Relaxed structures from a DFT study of TiF4 adsorbed on Al-terminated γ-TiAl(110) precovered with 8.8 CH3 per nm²

They can include metastable forms and reference structures, such as a clean host or a free molecule. Learned potentials proposed many of the starting structures, and made any amorphous part.

A slab (Al48C12H36Ti36), relaxed in rev-vdW-DF2 with the first 48 atoms held:
132
Lattice="12.1905 0 0 -4.0635 11.2331 0 0 0 30" pbc="T T F"
Al 0 1.404 6
Al 4.064 1.404 6
Al 8.127 1.404 6
Al 0 4.212 6
Al 4.064 4.212 6
Al 8.127 4.212 6
Al 0 7.021 6
Al 4.064 7.021 6
Al 8.127 7.021 6
Al 0 9.829 6
Al 4.064 9.829 6
Al 8.127 9.829 6
Ti 2.032 0 7.404
Ti 6.095 0 7.404
Ti 10.159 0 7.404
Ti 2.032 2.808 7.404
Ti 6.095 2.808 7.404
Ti 10.159 2.808 7.404
Ti -2.032 5.617 7.404
Ti 2.032 5.617 7.404
Ti 6.095 5.617 7.404
Ti -2.032 8.425 7.404
Ti 2.032 8.425 7.404
Ti 6.095 8.425 7.404
Al 0 1.404 8.808
Al 4.064 1.404 8.808
Al 8.127 1.404 8.808
Al 0 4.212 8.808
Al 4.064 4.212 8.808
Al 8.127 4.212 8.808
Al 0 7.021 8.808
Al 4.064 7.021 8.808
Al 8.127 7.021 8.808
Al 0 9.829 8.808
Al 4.064 9.829 8.808
Al 8.127 9.829 8.808
Ti 2.032 0 10.212
Ti 6.095 0 10.212
Ti 10.159 0 10.212
Ti 2.032 2.808 10.212
Ti 6.095 2.808 10.212
Ti 10.159 2.808 10.212
Ti -2.032 5.617 10.212
Ti 2.032 5.617 10.212
Ti 6.095 5.617 10.212
Ti -2.032 8.425 10.212
Ti 2.032 8.425 10.212
Ti 6.095 8.425 10.212
Al -0.013 1.404 11.607
Al 0.006 4.229 11.595
Al 8.139 4.205 11.587
Al -0.003 7.033 11.6
Al 8.128 7.02 11.586
Al 8.125 9.828 11.613
Al 4.033 1.394 11.674
Al 8.146 1.39 11.675
Al 4.059 4.202 11.668
Al 4.079 7.009 11.671
Al -0.037 9.828 11.675
Al 4.078 9.844 11.672
Ti 6.041 0.001 12.992
Ti 10.241 0.005 13.023
Ti 1.955 2.789 13.026
Ti 6.085 2.782 13.025
Ti 10.199 2.829 12.985
Ti 2.044 5.565 13.011
Ti 6.113 5.602 12.998
Ti -2.029 5.668 13.015
Ti 2.041 8.396 12.992
Ti 6.166 8.418 13.007
Ti -2.108 8.463 13.096
Ti -2.148 11.225 13.074
Al 8.175 4.229 14.229
Al -0.123 4.242 14.301
Al 0.029 7.02 14.255
Al 8.2 6.968 14.311
Al 4.003 9.727 14.462
H 6.98 0.418 14.643
Al 0.034 1.414 14.626
Al 4.109 1.4 14.597
H 7.003 2.223 14.712
Al 7.922 9.811 14.743
C 6.272 1.328 14.778
H 5.413 6.222 14.78
H -1.382 10.766 14.849
H 2.448 3.138 14.936
C 1.862 4.115 14.928
H 2.613 5 14.875
C 6.205 7.069 14.876
H 5.61 8.055 14.879
H -1.45 8.921 14.931
C -2.098 9.876 14.899
Al 5.108 4.066 15.049
Al 0.995 9.614 15.029
Al 2.79 7.271 15.142
Al 9.752 2.301 15.438
H 6.106 1.288 15.867
H 1.586 4.176 15.998
H 6.439 6.997 15.954
H -2.362 9.923 15.969
C 4.288 10.302 16.377
H 5.175 10.947 16.475
C 3.634 1.427 16.572
C 0.092 1.567 16.676
C 7.683 9.356 16.708
H 2.97 0.589 16.818
H 3.43 10.841 16.81
H 3.1 2.342 16.866
H 1.021 1.064 16.984
C 5.208 4.259 17.017
H 8.305 8.479 16.971
H 6.643 9.114 16.966
H 4.472 9.421 17.014
C 0.609 9.586 16.985
H 0.156 2.601 17.056
C 3.122 6.946 17.068
H 11.472 1.071 17.228
H 4.511 1.34 17.233
H -0.411 9.899 17.242
C 9.123 2.443 17.307
H 8.025 2.541 17.335
H 5.78 5.157 17.299
H 4.19 6.812 17.292
H 5.758 3.385 17.405
H 2.594 6.056 17.445
H 0.742 8.562 17.365
H 7.997 10.176 17.373
H 4.244 4.293 17.541
H 1.3 10.239 17.544
H 2.774 7.814 17.649
H 9.545 3.359 17.754
H 9.402 1.593 17.946
